Computed values

formula  case  functional  remark  result
an isolated pair of neutral Mg and Ag atoms  lowest electronic state found, head-on collision, by centre-of-mass energy  scalar-relativistic LDA  not checked against measurements  distance of closest approach (at 1000 eV) 0.513 Å; distance of closest approach (at 3000 eV) 0.3433 Å
free pair of neutral boron and oxygen atoms  energies in the center-of-mass system, collision at zero impact parameter, lowest state found  scalar-relativistic r2SCAN  not checked against measurements  distance of closest approach (at 1 eV) 0.880 Å; distance of closest approach (at 3 eV) 0.859 Å; distance of closest approach (at 10 eV) 0.801 Å; distance of closest approach (at 30 eV) 0.701 Å; distance of closest approach (at 100 eV) 0.539 Å; distance of closest approach (at 300 eV) 0.3493 Å
free pair of neutral chlorine and ruthenium atoms  energies in the center-of-mass system, collision at zero impact parameter, lowest state found  scalar-relativistic LDA  not checked against measurements  distance of closest approach (at 1 eV) 1.614 Å; distance of closest approach (at 3 eV) 1.559 Å; distance of closest approach (at 10 eV) 1.429 Å; distance of closest approach (at 30 eV) 1.242 Å; distance of closest approach (at 100 eV) 1.004 Å; distance of closest approach (at 300 eV) 0.790 Å
an isolated pair of neutral Si and As atoms  lowest electronic state found, head-on collision, by centre-of-mass energy  scalar-relativistic LDA  not checked against measurements  distance of closest approach (at 1 eV) 1.587 Å; distance of closest approach (at 3 eV) 1.532 Å; distance of closest approach (at 10 eV) 1.401 Å; distance of closest approach (at 30 eV) 1.201 Å; distance of closest approach (at 100 eV) 0.925 Å; distance of closest approach (at 300 eV) 0.700 Å
free pair of neutral helium and rhenium atoms  energies in the center-of-mass system, collision at zero impact parameter, lowest state found  scalar-relativistic ωB97M-V  not checked against measurements  distance of closest approach (at 300 eV) 0.4737 Å; distance of closest approach (at 1000 eV) 0.2991 Å; distance of closest approach (at 3000 eV) 0.1836 Å
free pair of neutral fluorine and antimony atoms  energies in the center-of-mass system, collision at zero impact parameter, lowest state found  scalar-relativistic Hartree-Fock  not checked against measurements  distance of closest approach (at 1 eV) 1.540 Å; distance of closest approach (at 3 eV) 1.475 Å; distance of closest approach (at 10 eV) 1.345 Å; distance of closest approach (at 30 eV) 1.175 Å; distance of closest approach (at 100 eV) 0.949 Å; distance of closest approach (at 300 eV) 0.707 Å
free pair of neutral chlorine and iridium atoms  energies in the center-of-mass system, collision at zero impact parameter, lowest state found  scalar-relativistic MP2  not checked against measurements; lacks spin-orbit coupling, which matters here  distance of closest approach (at 1 eV) 1.658 Å; distance of closest approach (at 3 eV) 1.598 Å; distance of closest approach (at 10 eV) 1.467 Å; distance of closest approach (at 30 eV) 1.288 Å; distance of closest approach (at 100 eV) 1.053 Å
free pair of neutral argon and niobium atoms  energies in the center-of-mass system, collision at zero impact parameter, lowest state found  scalar-relativistic PBE0  not checked against measurements  distance of closest approach (at 1000 eV) 0.553 Å; distance of closest approach (at 3000 eV) 0.3785 Å
free pair of neutral carbon and zirconium atoms  energies in the center-of-mass system, collision at zero impact parameter, lowest state found  scalar-relativistic PBE0  not checked against measurements  distance of closest approach (at 1000 eV) 0.397 Å; distance of closest approach (at 3000 eV) 0.2514 Å
an isolated pair of neutral S and Pb atoms  lowest electronic state found, head-on collision, by centre-of-mass energy  scalar-relativistic MP2  not checked against measurements  distance of closest approach (at 300 eV) 0.855 Å; distance of closest approach (at 1000 eV) 0.614 Å; distance of closest approach (at 3000 eV) 0.4281 Å
free pair of neutral calcium and zirconium atoms  energies in the center-of-mass system, collision at zero impact parameter, lowest state found  scalar-relativistic ωB97M-V  not checked against measurements  distance of closest approach (at 1 eV) 2.279 Å; distance of closest approach (at 3 eV) 1.938 Å; distance of closest approach (at 10 eV) 1.647 Å; distance of closest approach (at 30 eV) 1.369 Å; distance of closest approach (at 100 eV) 1.067 Å; distance of closest approach (at 300 eV) 0.815 Å
free pair of neutral copper and bromine atoms  energies in the center-of-mass system, collision at zero impact parameter, lowest state found  scalar-relativistic ωB97M-V  not checked against measurements  distance of closest approach (at 1 eV) 1.650 Å; distance of closest approach (at 3 eV) 1.582 Å; distance of closest approach (at 10 eV) 1.438 Å; distance of closest approach (at 30 eV) 1.244 Å; distance of closest approach (at 100 eV) 1.002 Å; distance of closest approach (at 300 eV) 0.797 Å
free pair of neutral zirconium and antimony atoms  energies in the center-of-mass system, collision at zero impact parameter, lowest state found  scalar-relativistic CCSD(T)  not checked against measurements; less sure, as one determinant describes the pair poorly  distance of closest approach (at 3 eV) 1.968 Å; distance of closest approach (at 10 eV) 1.788 Å
an isolated pair of neutral Y and Tc atoms  lowest electronic state found, head-on collision, by centre-of-mass energy  scalar-relativistic CCSD(T)  not checked against measurements; less sure, as one determinant describes the pair poorly  distance of closest approach (at 1 eV) 1.749 Å; distance of closest approach (at 3 eV) 1.673 Å; distance of closest approach (at 1000 eV) 0.661 Å
free pair of neutral nickel and strontium atoms  energies in the center-of-mass system, collision at zero impact parameter, lowest state found  scalar-relativistic MP2  not checked against measurements; far from CCSD(T), as second order isn't enough  distance of closest approach (at 1 eV) 1.613 Å; distance of closest approach (at 3 eV) 1.548 Å; distance of closest approach (at 10 eV) 1.417 Å; distance of closest approach (at 30 eV) 1.239 Å
isolated neutral Fe–Fe diatomic system  energies in the center-of-mass system, collision at zero impact parameter, lowest state found  scalar-relativistic LDA  not checked against measurements  distance of closest approach (at 1 eV) 1.406 Å; distance of closest approach (at 3 eV) 1.349 Å; distance of closest approach (at 10 eV) 1.229 Å; distance of closest approach (at 30 eV) 1.085 Å; distance of closest approach (at 100 eV) 0.891 Å; distance of closest approach (at 300 eV) 0.699 Å